Computed values

Crystal	Space group	Case	Functional	Calculated E_g [eV]	expt.
CdAs2 (001) surface	P41212, #92	15.5-Å-thick slab	LDA	1.02	bulk CdAs2 (I4122): band gap = 1.0 eV (298 K)
Ca3RhIn3Ge2	-	film, in (10-10) orientation,, ≈13-Å-thick layer with the outermost Ca substituted by Y, indices in the ordered crystal's lattice basis	PBEsol	0.00	-
Mg4GaSn	-	film, in (101) orientation,, ~11 Å thick ({111} of the parent cubic lattice), outermost Mg replaced by Al	HSE06	0.00	-
ZrFe4Si2 (100) surface	P42/mnm, #136	3.4-Å-thick slab	HSE06	0.00	-
HfS	I41md	(110) surface, 11.9 Å film	PBEsol	0.00	-
CrIr (100) surface	Pmma, #51	10.4-Å-thick slab	rMS-RPBEl	0.00	-
CaAuSb (10-10) surface	P63mc, #186	4.0-Å-thick slab	HSE06	0.45	-
CaAuInGa	Cmc21	(010) surface, 5.3 Å film	PBEsol	0.00	-
Pd3Te3Se	Cm, #8	-	r2SCAN+D3(BJ)	0.00	-
Hf2SnS5Se	Cm, #8	two-dimensional crystal, 2 monolayers	HISS	1.84	-
Pd6Cu2Ge (10-10) surface	P-62m, #189	18.8-Å-thick slab	r2SCAN	0.00	-
4Hb-TaS2	P63/mmc	sheet, 3 layers	r2SCAN+D3(BJ)	0.00	-
Ca2FeMoO6 (010) surface	P21/c, #14	11.0-Å-thick slab	r2SCAN	0.00	-
Ir4CuAl5	P4/mmm, #123	-	HSE06	0.00	-
VSnPt2Se8	C2/m, #12	-	rVV10	0.00	-
NbW2Mo8	C2/m, #12	-	HSE06	0.00	-
Mg4AgIn5	P4/mmm	(110) surface, 9.1 Å film	HSE03	0.00	-
CaPb2Br6	C2/m, #12	two-dimensional crystal, 1 ML	GW (G0W0 from r2SCAN)	5.47	-
Sc2Ni6Si	P-3m1	-	LDA	0.00	-
MgZnO2 (100) surface	Pmmn, #59	4.5-Å-thick slab	LDA	0.00	Mg0.5Zn0.5O (alloy): band gap = 4.5 eV (film)
SrCa3Rh2Ag2N2	Fmmm	-	HSE06	0.00	-
BaAl2S4	-	film, in (100) orientation,, ≈8-Å-thick layer with the outermost S substituted by Se, indices in the ordered crystal's lattice basis	HISS	4.60	-
LaPdAuAg (11-20) surface	R3m, #160	9.2-Å-thick slab	HSE06	0.00	-
Nb2PdSi2 (100) surface	P4/mbm, #127	9.6-Å-thick slab	HSE06	0.00	-
Ti4NbGe3 (101) surface	I4/mcm, #140	9.0-Å-thick slab	PBEsol	0.00	-
TaTcIrAl (110) surface	F-43m, #216	8.7-Å-thick slab	r2SCAN+SOC	0.00	-
Ti2V2C3 (001) surface	C2/m, #12	14.8-Å-thick slab	HSE06	0.00	-
Ni8B3C	P422, #89	-	HSE06	0.00	-
BaAgP (11-20) surface	P63/mmc, #194	8.9-Å-thick slab	r2SCAN	0.85	-
Co5Ge3 (10-11) surface	P63/mcm, #193	5.6-Å-thick slab	HSE06	0.00	-
Mo5Se8Te2	Cm, #8	two-dimensional crystal, 2 monolayers	HSE06	1.68	-
Mg3BN3 (0001) surface	P63/m, #176	6.7-Å-thick slab	PBEsol+D3(BJ)	2.06	-